Simulation summary

Ti6IrCu (I4/mmm) by r2SCAN meta-GGA => interband ε2 (3 eV) 16, interband ε2 (5 eV) 8.6
Sr2AuIn (P4/mmm) by r2SCAN meta-GGA => permittivity at 633 nm (ε1) -5.5, permittivity at 633 nm (ε2) 7.1
Na2SrWF8 (Pmmm) by r2SCAN+U => energy of formation -3.20 eV/atom
MnCoP2 (Pmn2_1) by r2SCAN meta-GGA => nearest neighbours (Mn–P) 2.21 Å, nearest neighbours (Co–P) 2.23 Å
V2Se3 (C2/m) by r2SCAN+rVV10 => energy of formation -0.85 eV/atom
YSc3Zn4 (P4/mmm) by r2SCAN meta-GGA => field gradient Vzz (Y) -2.10 ×10²¹ V/m², field gradient's asymmetry (Y) 0.00, field gradient Vzz (Zn) -0.36 ×10²¹ V/m², field gradient's asymmetry (Zn) 0.56, quadrupole coupling size (Zn) 1.08 MHz, highest NQR line (Zn) 0.306 MHz
K2SrAsS4 (P1) by r2SCAN+rVV10 shifted to the HSE06 gap => refractive index at long wavelengths 2.07, electronic permittivity 4.30, refractive index at 589 nm 2.19, birefringence at long wavelengths 0.132, birefringence at 589 nm 0.182, onset of direct absorption at 1 per μm 2.70 eV
YCrB4-type TmAlB4 by r2SCAN meta-GGA => energy of formation -0.57 eV/atom
K2SnTa6Br18 (R-3) by r2SCAN+rVV10 => nearest neighbours (Ta–Br) 2.60 Å, nearest neighbours (Sn–Br) 2.98 Å, nearest neighbours (K–Br) 3.45 Å
AgBi2IrO6 (R3) by r2SCAN meta-GGA => electrons per atom (filled shells, Ag 4d) 9.8, band centre from the Fermi level (filled shells, Ag 4d) -2.81 eV, electrons per atom (filled shells, Bi 6s) 1.7, band centre from the Fermi level (filled shells, Bi 6s) -9.57 eV, electrons per atom (filled shells, Bi 6p) 1.3, band centre from the Fermi level (filled shells, Bi 6p) -5.16 eV
Sr2MgCu3Sn4 (P-4m2) by r2SCAN meta-GGA => mean Bader charge (Sr) 1.39 e, mean Bader charge (Mg) 1.49 e, mean Bader charge (Cu) -0.44 e, mean Bader charge (Sn) -0.74 e
Pt2ZnAl3 (Pmc21) by r2SCAN meta-GGA => plasma frequency 5.21 eV, rms Fermi velocity 9.71 ×10⁵ m/s, resistivity times mean free path 18.3 ×10⁻¹⁶ Ω m², lowest plasma frequency 4.13 eV, highest plasma frequency 6.84 eV, resistivity times mean free path along best axis 11.3 ×10⁻¹⁶ Ω m²
RbKAuP (P2_1/m) by r2SCAN+rVV10 => energy above hull 3 meV/atom, cohesive energy 2.84 eV/atom, density 5.09 g/cm³, formation energy with spin-orbit coupling -0.563 eV/atom
Sr4NiRuO8 (Cmmm), 99Ru Mössbauer spectrum by r2SCAN meta-GGA => isomer shift against Ru metal (Ru) 0.05 mm/s, quadrupole coupling (Ru) 0.05 mm/s, field gradient Vzz (Ru) 0.66 ×10²¹ V/m², field gradient's asymmetry (Ru) 0.14
InGa2MoO6 (C2/c) by r2SCAN+U => nearest neighbours (Ga–O) 1.82 Å, nearest neighbours (In–O) 2.10 Å, nearest neighbours (Mo–O) 2.12 Å
cubic Laves phase PuAl2 by r2SCAN meta-GGA => volume 20.0 Å³/atom
BaAl2Te4 (I422) by r2SCAN+rVV10 => energy of formation -1.05 eV/atom
Sc2Rh5SnB2 (P4/mbm) by r2SCAN meta-GGA => energy of formation -0.90 eV/atom
Sc3TiNi4 (P4/mmm) by r2SCAN meta-GGA => reflectance (450 nm) 40 %, reflectance (550 nm) 35 %, reflectance (633 nm) 39 %, reflectance (650 nm) 40 %
Na9Sn4 (P6_3/mmc) by r2SCAN meta-GGA => unscreened plasma energy of free electrons 2.78 eV, least unscreened plasma energy over polarisations 1.59 eV, lowest plasmon 9.77 eV, sunlight absorbed by an opaque piece 56 %, daylight through a 10 nm film 31 %, width of hyperbolic range 0.02 eV
SmAuIn (P-62m) by r2SCAN meta-GGA => wavelength (dip in reflectance) 510 nm, reflectance (dip in reflectance) 48 %
BaCdAs2O7 (P-1) by r2SCAN meta-GGA => nearest neighbours (As–O) 1.66 Å, nearest neighbours (Cd–O) 2.23 Å, nearest neighbours (Ba–O) 2.66 Å
TiMnIrAl (I-4m2) by r2SCAN meta-GGA => calculated least direct gap 0.11 eV, calculated band gap with spin-orbit coupling 0.07 eV
NaYI4 (P2/m) by r2SCAN+rVV10 => electrons per atom (filled shells, Y 4d) 1.8, electrons per atom (filled shells, I 5p) 5.4, band centre from the valence band top (filled shells, I 5p) -1.39 eV
SrPt3Rh4O12 (Im-3) by r2SCAN meta-GGA => plasma frequency 1.14 eV, rms Fermi velocity 1.47 ×10⁵ m/s, resistivity times mean free path 60.2 ×10⁻¹⁶ Ω m², spin polarisation of current 27 %
Tl2LaCeS4 (P2/m) by r2SCAN+rVV10 => distance to the next valence band of its spin 1.03 eV, distance to the valence top of the other spin 1.05 eV
KNaCuBr4 (P2_1/m) by r2SCAN+U+rVV10 => volume 28.5 Å³/atom
Mg2ZnTeO6 (R3) by r2SCAN meta-GGA => mean electron mass 0.39 m_e
Sc2Co3Pt (R-3m) by r2SCAN meta-GGA => states at the Fermi level 0.45 per eV per atom
EuCu4Al8 (I4/mmm) by r2SCAN meta-GGA => field gradient Vzz (Eu) 1.77 ×10²¹ V/m², field gradient's asymmetry (Eu) 0.00, quadrupole coupling size (Eu) 38.6 MHz, highest NQR line (Eu) 11.6 MHz, field gradient Vzz (Cu) -2.31 ×10²¹ V/m², field gradient's asymmetry (Cu) 0.75
Sr2NiCu3Si2 (P3m1) by r2SCAN meta-GGA => bulk modulus 74 GPa
ordered Hf0.5Ti0.5Zn2 (F-43m) by r2SCAN meta-GGA => interband ε2 (3 eV) 12, interband ε2 (5 eV) 9.4